Calculated properties

Formula; Case; Method; Ti-F distance (bond that the reaction forms) [Å]; Ti-F Mayer bond order (bond that the reaction forms)
exit-channel complex of the gas-phase RhF6 + TiCl4 → RhClF5 + TiCl3F ligand exchange; quartet state; ωB97X-D3(BJ); 1.73; 1.11
exit-channel complex of the gas-phase MoOF4 + TiCl4 → MoOClF3 + TiCl3F ligand exchange; singlet spin state; ωB97X-D3(BJ); 1.84; 0.63